[r²SCAN-D4/SMD//B3LYP-D4 with no outer waters] aqueous conversion of [Zn(C2H5O7P2)(H2O)4]⁻ (octahedral, singlet, ligand bound by 2 phosphoryl O, protonated at alcohol O and phosphoryl O) to [Zn(C2H5O7P2)(H2O)2]⁻ (tetrahedral, singlet, ligand bound by 2 phosphoryl O, protonated at alcohol O and phosphoryl O), balanced by liquid water; ligand, in any protonation state: 1-hydroxyethane-1,1-diphosphonate (remark: not checked against measurements): ΔG° at 25 °C = 14.8 kJ/mol
[DFT (r2SCAN)] hexagonal InN in P63mc, In-site Ge at an IDB* on the (10-10) plane, charge state +1: Bader charge of Ge at the site nearest the fault plane = 2.02 e, d_min(Ge–X) at the site nearest the fault plane, X = any neighboring atom = 1.908 angstrom, Bader charge of Ge far from the fault = 2.02 e, dNN(Ge) far from the fault = 1.908 angstrom
[DFT (r2SCAN)] orthorhombic RuSiTi in Ima2, DFT-r2SCAN optimised structure, c0 < a0 < b0: specific Sharvin conductance, (111) plane = 0.236 ×10¹⁵ S/m²
[HSE06 on r²SCAN+rVV10 geometries] 5-layer stack of BN in Ab Ca Bc Cb Bc stacking, stacking sequence read from the bottom up, capital letters denote anions (remark: not checked against measurements): average electrostatic potential at the atoms of layer 2 relative to those of layer 1 (layers numbered from the bottom) = -91.2 mV, average electrostatic potential at the atoms of layer 3 relative to those of layer 2 (layers numbered from the bottom) = -114.5 mV, average electrostatic potential at the atoms of layer 4 relative to those of layer 3 (layers numbered from the bottom) = -2.2 mV, average electrostatic potential at the atoms of layer 5 relative to those of layer 4 (layers numbered from the bottom) = -21.7 mV
[HSE06-D3(BJ)//r²SCAN+rVV10] adsorbate-free NiO(100), etch step HCl(g) → Cl (on 1 Ni) + H (on 1 O) (HCl splitting its H-Cl bond, starting over Ni and O), lateral cell area of 1.38 nm² (remark: not checked against measurements; no Hubbard U): E(product) − E(separated reactants) = -1.31 eV
[DD-RSH-CAM] wurtzite AlN in #186, Bi-for-Al substitution (remark: spin-orbit coupling matters here, and is left out): double donor level (+1/+2) above Ev = 2.62 eV, double donor level (+1/+2) below Ec = 3.78 eV, donor level (0/+1) above Ev = 3.34 eV, donor level (0/+1) below Ec = 3.06 eV
[DFT (r2SCAN)] non-crystalline InGaZnO4 formed by cooling at 3 kelvin per picosecond, O atom (bonded to 1 In, 1 Ga and 1 Zn; to 2 In, 1 Ga and 1 Zn without the defect; 2.87 Å from the defect) at an O vacancy holding two H (charge +2; as one H on metal and a hydroxyl; the missing O was bonded to 1 In, 1 Ga and 1 Zn; nearest metals In at 2.0 Å, Ga at 2.0 Å, Zn at 2.5 Å, Zn at 2.9 Å and Ga at 2.9 Å) (remark: such values missed their lab check; a learned potential made the glass; the sign means little, as η is near 1): C_Q (e²qQ/h) of ¹⁷O = 2.97 MHz, electric-field-gradient (EFG) asymmetry η = 0.92
[r²SCAN+rVV10] triclinic Ge4SSe3 in P-1, point defect Cl_S, alloy with ordered site occupancies: QTAIM charge of the Cl atom with the defect in the +1 charge state = -0.61 e